Simulation summary

According to DFT (LDA), a (010)-oriented monoclinic PtPdGe2 surface (P21/m) (5.5 Å film) (remark: doubtful: it includes the strain energy of another functional's geometry) has a surface energy of 1.48 J/m². At the BLYP level, rhombohedral CoAg (R-3m) shows a theoretical band gap of 0.00 eV. According to DFT (PBEsol), a (010)-oriented orthorhombic Ni2GeSi surface (Pmc21) (5.6 Å film) has a mean distance to the nearest neighbour of 2.262 Å, a distance between the film's outermost nuclei of 4.080 Å and a shortest distance between two atoms of 2.226 Å. At the vdW-DF-cx level, the (100) surface of monoclinic AlNbO4 (C2/m) (17.4 Å film) shows a theoretical band gap of 3.12 eV. At the DFT (r2SCAN) level, HfWN2 (P-6m2) shows a density of states within about 0.4 eV of the Fermi level of 0.276 states/eV per atom. According to DFT (PBEsol), monoclinic Fe3CoPdNi (Cm) has a theoretical band gap of 0.00 eV. At the PET-MAD-S 1.6 (machine-learned potential) level, a (100)-oriented orthorhombic TaNbAsP surface (Imm2) (6.7 Å film) shows a surface energy of 2.50 J/m². At the DFT (PBEsol) level, a (100)-oriented tetragonal In2GaAs3 surface (I-4m2) (4.2 Å film) shows an electron affinity of 3.94 eV. At the DFT (PBEsol) level, a (001)-oriented monoclinic GaNbO4 surface (C2/m) (18.9 Å film) shows a mean distance to the nearest neighbour of 1.885 Å, a distance between the film's outermost nuclei of 17.28 Å and a shortest distance between two atoms of 1.791 Å. At the DFT (PBE) level, the (11-20) surface of RbO3Cl (R3m) (12.1 Å film) shows a surface energy of 0.11 J/m². At the HSE06@PBE level, a neutral O vacancy (next to 1 Al and 2 Ga) in Ga2Al2GeO8 (C2/m) (39-atom cell) shows a theoretical widest gap near the Fermi level of 4.686 eV and a theoretical gap between filled and empty levels of 4.686 eV. According to PBE+U, monoclinic Li4MnFe3As4O16 (Pm) (remark: not the ground state; doubtful: it includes the strain energy of another functional's geometry) has an energy of mixing from LiMnAsO4 and LiFeAsO4 in the Pnma structure of 0.486 meV/atom. At the DFT (r2SCAN) level, tetragonal HfZrSi2O8 (I-4m2) shows a theoretical band gap of 5.40 eV. At the DFT (PBE) level, a neutral silicon vacancy (site 5 of 5) in monoclinic SiC (Cm) (30-atom cell) (remark: doubtful) shows a density of states within about 0.4 eV of the Fermi level of 0.075 states/eV per atom. At the HSE06@PBE level, a 2D form of hexagonal WSeTe (P63mc) (3 layers) (remark: doubtful: the step to a band edge, which was taken from another method's bands, may not hold here) shows a theoretical band gap of 0.75 eV. According to DFT (r2SCAN), MgCd3O4 (P3m1) has a mean electron effective mass of 0.14 electron masses. According to PET-OMat-S (machine-learned potential), a sheet of Bi3SbO4Br4 (remark: doubtful: the cell and its end members may not have kept one structure) has an energy of mixing from BiOBr and SbOBr as such sheets of -6.085 meV/atom. At the DFT (LDA) level, a neutral germanium vacancy in quartz-type GeO2 (27-atom cell) shows a net spin moment of the cell of 4 μB and a largest spin moment on one atom of 0.954 μB. According to PBE+D3(BJ), monoclinic Bi5SbSeTe8 (Cm) has a lattice constant a of 22.54 Å, a lattice constant b of 4.337 Å, a lattice constant c of 10.35 Å, a density of 7.668 g/cm³, a mean distance to the nearest neighbour of 3.061 Å and a β of the conventional cell of 104.0 °. According to DFT (PBE), a (0001)-oriented hexagonal CuZn3 surface (P63/mmc) (6.4 Å film) has a work function of 4.45 eV. At the BLYP level, CdBi2O6 (Pmn21) (remark: doubtful: it includes the strain energy of another functional's geometry) shows a formation energy of -0.68 eV per atom. At the DFT (PBEsol) level, a (001)-oriented orthorhombic WC surface (Cmcm) (4.5 Å film) shows a density of states within about 0.2 eV of the Fermi level of 0.707 states/eV per atom. According to DFT (PBE), tetragonal CaCd3Si (P4/nmm) (remark: doubtful: it includes the strain energy of another functional's geometry) has a formation energy of -0.09 eV per atom. According to rev-vdW-DF2, Sb substituting for Se (site 2 of 3) in TaMoSe3Te (P3m1) (3.7% Sb) (remark: doubtful: the cells may differ in a second way, such as a distortion that only some of them made, so their differences needn't come from the stated change) has a density of states within about 0.4 eV of the Fermi level of 0.381 states/eV per atom.